Simulation summary

formula; space group; system; method; vacuum work function [eV]
ordered Hf0.25Ti0.75; P63/mmc, #194; (0001) facet; DFT-r2SCAN; 4.4
Ni7 Pt4; P-1, #2; (01-3) facet; DFT-r2SCAN; 5.1
Cu3 La2 Pd1; Fmmm, #69; (102) facet; DFT-r2SCAN; 3.2
Ir3 Sc4 Zn1; I4/mmm, #139; (114) facet; DFT-r2SCAN; 3.9
L12 Pt3In; Pm-3m; (211) surface; DFT-r2SCAN; 4.8
Fe8Co; I4/mmm; (210) surface; DFT-r2SCAN; 4.2
Ag2 Y1; I4/mmm, #139; (001) facet; r2SCAN+rVV10; 4.4
ErMo6S8; R-3; (11-20) surface; DFT-r2SCAN; 5.2